First-principles data

| Formula | Space group | Case | Method | Mean density of states in a window of roughly ±0.4 eV centred on E_F [states/eV per atom] |
|---|---|---|---|---|
| Nb2 O8 Ta1 W1 | P-1 | uniaxial strain ε = -3% along [010] | vdW-DF2 | 0.411 |
| Al1 Ga5 N5 Sb1 | P3m1 | - | DFT-PBE | 0.113 |